Computed values

1. a Ge dangling bond (backed by two Si and one Ge) with added OH near the interface of SiO2 on relaxed Si0.25Ge0.75(001), 0.9 Å into the Si0.25Ge0.75 from interface 1: r2SCAN (remark: one site in one model; shallow levels aren't counted; a lower structure may be missing) charge state stable throughout the band gap of Si0.25Ge0.75 0.00 e